First-principles data

At the TM level, a neutral As vacancy defect (site 2 of 2) in Ti2As (P31m) (54-atom simulation cell) shows an electronic density of states near the Fermi level (within about 0.4 eV) of 0.833 states/eV per atom.
At the rVV10 level, a neutral Ag-on-Mg antisite (next to 4 Ag, 3 Ga and 7 Mg) in GaAg2Mg6 (P-3m1) (36-atom simulation cell) shows an electronic density of states near the Fermi level (within about 0.4 eV) of 0.304 states/eV per atom.
According to SG4, Mo substituting for W in NbWCr2 (P4/mmm) (1 in 8) has an electronic density of states near the Fermi level (within about 0.4 eV) of 0.651 states/eV per atom.
According to r2SCAN+rVV10, a Cd atom occupying a Cu lattice site (site 1 of 2) in BiCu3Se4 (Pmn21) (site fraction 1/12) has an electronic density of states near the Fermi level (within about 0.4 eV) of 0.587 states/eV per atom.
According to DFT (r2SCAN), PdPt6Ir (P4/mmm) has an electronic density of states near the Fermi level (within about 0.4 eV) of 1.422 states/eV per atom.
According to DFT (PBEsol), WRh2Al (P4/mmm) has an electronic density of states near the Fermi level (within about 0.4 eV) of 0.381 states/eV per atom.
At the DFT-LDA level, Ge2SiC (Pm) shows an electronic density of states near the Fermi level (within about 0.4 eV) of 0.090 states/eV per atom.
According to DFT (PBEsol), Y3Zr2N4 (P-3m1) has an electronic density of states near the Fermi level (within about 0.4 eV) of 0.390 states/eV per atom.
According to TASK, MoNbSe3Te (Imm2) has an electronic density of states near the Fermi level (within about 0.4 eV) of 0.448 states/eV per atom.
According to r2SCAN+rVV10, Cr3C2 (Cmcm) has an electronic density of states near the Fermi level (within about 0.4 eV) of 0.730 states/eV per atom.
According to DFT (PBEsol), CoPd8 (I4/mmm) has an electronic density of states near the Fermi level (within about 0.4 eV) of 1.379 states/eV per atom, a spin polarization near the Fermi level of -38.85 % and a largest on-site spin moment of 2.174 μB.
According to hybrid DFT (HSE06), Mo2VZrN4 (P2/m) has an electronic density of states near the Fermi level (within about 0.4 eV) of 0.344 states/eV per atom.